DFT results

Compound & Space group & System & Functional & Remark & Result \\
\hline
the aqueous cleavage of the Si-O bond of Si(CH2CH2CF3)(CH3)2-OSiH3 (a cluster model of a silylated oxide or low-k film) by H3PO4 & - & 3 further explicit waters, etchant at 1 mol/L, direct path with no adduct & r²SCAN-D4/SMD//B3LYP-D4 & this method missed its lab check & free energy of the pre-reaction complex with respect to the isolated reactants at 25 °C 20.9 kJ/mol; ΔG(separated reactants → TS, 25 °C) for concerted Si–O bond formation and cleavage with 3 H transfers 103.6 kJ/mol; Gibbs energy ΔG of the post-reactive complex relative to the reactants at infinite separation (25 °C) 13.8 kJ/mol \\
a-InGaZnO (In:Ga:Zn = 3:1:1) & - & O atom (bonded to 2 In and 2 Ga at 1.94 to 2.24 Å), defect-free, quenched sample 7 & HSE06 on r²SCAN geometries & such values missed their lab check; a learned potential made the glass & nuclear quadrupole coupling constant C_Q of ¹⁷O 1.85 MHz \\
bare bixbyite Y2O3(111) & - & etch step CH2F2(g) → CH2F (on 1 O and 1 Y) + F (on 3 Y) (CH2F2 breaking its C-F bond), 1.94 nm² cell & HSE06-D3(BJ)//r²SCAN+rVV10 & not checked against measurements & initial-state adsorption energy E$_{ad}$ (negative for binding) -0.79 eV; energy of the product state with respect to the non-interacting reactants -3.22 eV \\
a single Ta adatom on Cu(111) under 1.5% of biaxial tension & - & - & r²SCAN+rVV10 & not checked against measurements & E$_{d}$ (hopping, easiest direction) 0.032 eV \\
SiO$_{2}$-covered GaN(1$\bar{1}$00) & - & N atom (bonded to 1 Si at 1.76 Å and 3 Ga at 1.93 to 2.00 Å; 2.0 Å from the defect's centre; 0.9 Å into the GaN from the interface) at a Ga dangling bond (backed by three N) (charge 0; spin moment 1 μB; 0.7 Å into the GaN from the interface) in a stack & PBEsol ΔSCF on HSE06 geometries & atoms' shifts narrowly missed their lab check; one small model of the interface; the mean of any spin-split line & N 1s binding energy minus its average over interior sites of the GaN without the defect -0.06 eV \\
reactant complex of the gas-phase protolysis Mo((CH3)3CN)2(N(CH3)2)2 + CH3OH → Mo((CH3)3CN)2(N(CH3)2)(CH3O) + HN(CH3)2 & - & singlet & r²SCAN-D4//ωB97X-D3(BJ) & not checked against measurements & H − H(separated reactants) at 298 K -29.2 kJ/mol \\
monoclinic HfO$_{2}$ & P2$_{1}$/c & iridium dopant on a hafnium site (IrHf), charge +2, spin 3/2, about C1 symmetry, nucleus: O with 1 Ir at 1.95 Å and 3 Hf at 2.28 to 2.57 Å, 1.95 Å from the atom with the most spin & DD-PBE0 on HSE06 geometries & the ground state is unsure & ¹⁷O isotropic hyperfine coupling constant -6.28 MHz; axial component of the ¹⁷O hyperfine tensor, (A∥ − A$_{iso}$)/2 6.52 MHz; ¹⁷O quadrupolar coupling constant C$_{Q}$ -4.59 MHz; spin-up minus spin-down electron count in the atom's Voronoi cell 0.223 electrons \\
otherwise bare GaAs(110) & - & reaction CH3* → CH2* + H* (decomposition of an adsorbed fragment; the group's H moves to a surface Ga atom that is two bonds from its site, and its C atom bonds to a surface As atom that is bonded to its site) at two bonded surface atoms (Ga-CH3 and As-H), 1.35 nm² cell & r²SCAN+rVV10 & - & Bader charge of the reacting As atom at the transition state -0.24 e; Bader charge of the reacting C atom at the transition state -0.38 e; Bader charge of the reacting H atom at the transition state -0.31 e \\